DFT results

| Formula | Case | Functional | Remark | Result |
|---|---|---|---|---|
| bare (100) face of TiN | reaction Ru(EtCp)2 → C14H17Ru* + H* (by C-H scission, on the surface's metal atoms; Ru(EtCp)2 = bis(ethylcyclopentadienyl)ruthenium) at a full inhibitor layer of butylsilane (bound by SiH3(nBu) → SiC4H11* + ½ H2; 5.6 per nm²), 1.78 nm² cell, gas at 10 Pa | transition-state theory on r2SCAN+rVV10 | not checked against measurements; a structure isn't fully relaxed; from a constrained structure, not a true saddle; the inhibitors move aside, over an unknown barrier; with estimated vibrations | Arrhenius activation energy of the reaction from the adsorbed state at 250 °C 6.50 eV; base-10 logarithm of the Arrhenius A factor for reaction from the adsorbed precursor state in s⁻¹ at 250 °C 13.5; decadic logarithm of the rate coefficient in s⁻¹ for reaction out of the adsorbed state at 250 °C -49.1; log10 of the reaction probability at 250 °C -63.7 |
| amorphous HfO$_2$ film surface with an areal OH density of 6.7/nm² | (cyclopentadienyl)tris(dimethylamido)zirconium adsorbed on a full inhibitor layer of aniline (bound by aniline + OH* → C6H6N* + H2O; 4.2 per nm²), 1.19 nm² cell | HSE06-D3(BJ)//r2SCAN+rVV10 | not checked against measurements; one patch of a glass that a learned potential made | molecular adsorption energy, E(surface + molecule) − E(surface) − E(molecule) -0.80 eV |